DFT results

crystal, system, functional, remark, result
elementary step CH3CH2CH2CH2* + * → CH3CH2CH2CH* + H* on Ir(100), -, rev-vdW-DF2, not checked against measurements, ΔE_rxn (species adsorbed separately) -0.42 eV
La2Si2O7 in the amorphous state, "reaction Si-O + H2S → Si-SH + H-O of one molecule with one Si-O bond, minimum over the sampled bonds of this type", r2SCAN+rVV10, this method missed its lab check on reaction energies; a learned potential made the glass; the search is unsure in glasses with a metal; the attacked bond doesn't fully break, "reaction energy ΔE referenced to the isolated molecule and the bare glass, negative if favorable 0.59 eV"
Si28B6P4O75 model of BPSG with three B and two P for every 14 Si, "reaction Si-O + H2S → Si-SH + H-O of one molecule with one Si-O bond, a single typical 1.62 Å bond between the attacked Si (bound to 4 O) and the leaving O (bound to 2 Si, bond angle 136°)", rev-vdW-DF2 on r2SCAN+rVV10 geometries, the same calculation in r2SCAN+rVV10 missed its lab check on reaction energies; the glass is a bond-switching model, "reaction energy ΔE referenced to the isolated molecule and the bare glass, negative if favorable 1.14 eV"
MoO(OH)Br2* + H* → MoOBr2* + H2O* over the Mo/Si-terminated (110) face of tetragonal MoSi2, -, optB88-vdW//rev-vdW-DF2, this method puts whole depositions too far uphill, ΔE_rxn (species adsorbed separately) 0.42 eV
the reaction CH3OH* → CH2OH* + H* on Rh(211) precovered with 1.7 (EtCp) per nm², 1.78 nm² cell, optB88-vdW//rev-vdW-DF2, not checked against measurements, ΔE_rxn (species adsorbed separately) -0.18 eV
reaction Hf(MeCp)2(CH3)* → Hf(MeCp)(CH3)* + (MeCp)* on Si-terminated HfSi(210) (axes b < c < a), -, r2SCAN+rVV10//rev-vdW-DF2, this method puts whole depositions too far uphill, ΔE_rxn (species adsorbed separately) -0.41 eV
SiH2Cl2(a) → SiH2Cl(a) + Cl(a) on Si-terminated Mo3Si(110) predosed to a coverage of 5.9 I atoms/nm², slab cell with a surface area of 1.35 nm², optB88-vdW//rev-vdW-DF2, not checked against measurements; an adsorbed state may be short-lived, ΔE_rxn (species adsorbed separately) 1.43 eV
"amorphous SiOCN (hydrogen content 11 at.%, cell composition Si40O40N18C10H14)", "reaction Si-N + CH3OH → Si-OCH3 + H-N of one molecule with one Si-N bond, one reaction site picked for a low-lying product, bond length 1.75 Å, first shell of the attacked Si: 2 O and 2 N, of the leaving N: 3 Si at 125° and 126° to the bond", r2SCAN on r2SCAN+rVV10 geometries, the same calculation in r2SCAN+rVV10 missed its lab check on reaction energies; the glass is a bond-switching model, "reaction energy ΔE referenced to the isolated molecule and the bare glass, negative if favorable -1.11 eV"
AlH2(CH3)* dissociation to AlH2* + CH3* on NiAl(100)-Al, -, RPBE//rev-vdW-DF2, this method puts whole depositions too far uphill, ΔE_rxn (species adsorbed separately) -0.03 eV
Cl transfer to the surface (SiHCl3* → SiHCl2* + Cl*) on the Si-terminated (112) slab of tetragonal WSi2 with a preadsorbed O layer of 12.9 atoms nm⁻², slab cell with a surface area of 1.24 nm², r2SCAN+rVV10//rev-vdW-DF2, not checked against measurements; the surface itself rearranges; may include a further rebuilding of the surface, ΔE_rxn (species adsorbed separately) -0.50 eV
CH3CH(CH2)CH3* → CH3C(CH2)CH3* + H* on θ-CuAl2(101) (Al/Cu-terminated), -, optB88-vdW//rev-vdW-DF2, not checked against measurements, ΔE_rxn (species adsorbed separately) 0.56 eV
(2×1)-reconstructed Ge(100) surface with each dimer atom capped by a single H, "etch step (*Ge)2(*GeH)Ge(NH2) + HCl(g) → (*Ge)2GeCl(NH2) + *GeH2 (HCl breaking the Ge-Ge dimer bond), A_cell = 1.28 nm²", RPBE//r2SCAN+rVV10, not checked against measurements, energy of reaction (infinitely separated reactants to product) 0.00 eV
CH3CH2OH(ads) → CH3CH2O(ads) + H(ads) on Ru(0001) with 0.6 nm⁻² of preadsorbed para-cymene, "1.59 nm² cell, cymene: p-cymene", optB88-vdW//rev-vdW-DF2, not checked against measurements, ΔE_rxn (species adsorbed separately) -0.65 eV
Ga2O3 in the amorphous state, "reaction Ga-O + HCl → Ga-Cl + H-O of one molecule with one Ga-O bond, arithmetic mean across 3 typical bonds", r2SCAN on r2SCAN+rVV10 geometries, the same calculation in r2SCAN+rVV10 missed its lab check on reaction energies; a learned potential made the glass; the search is unsure in glasses with a metal; at some sites the attacked bond doesn't fully break; at some sites it includes a lasting rearrangement of the glass, "reaction energy ΔE referenced to the isolated molecule and the bare glass, negative if favorable 0.97 eV"
non-crystalline Si3N4 with areal densities of 4.3 fluorine atoms/nm² and 4.3 NH groups/nm², "etch step (*N)2SiF2 + ClF3(g) → (*N)SiF3 + *N(ClF2) (ClF3 breaking the Si-N back bond; once the site has reacted with 1 HF), Si center, neighbors before reaction F (1.58 Å), F (1.58 Å), N (1.72 Å) and N (1.74 Å), scission of the 1.72 Å bond, 1.16 nm² cell", rev-vdW-DF2//r2SCAN+rVV10, "not checked against measurements; its edge-sharing tetrahedra may be unusually reactive; one patch of a glass that a learned potential made; one site of one small amorphous model; the surface is metastable, as it has a lower form", energy of reaction (infinitely separated reactants to product) -1.99 eV
Ni(tmeda)Cl2* + AlI3* → Ni(tmeda)Cl* + AlClI3* on the Al-terminated Ni2Al3(10-11) surface, tmeda: tetramethylethylenediamine, optB88-vdW//rev-vdW-DF2, this method puts whole depositions too far uphill; an adsorbate has partly split, ΔE_rxn (species adsorbed separately) -0.06 eV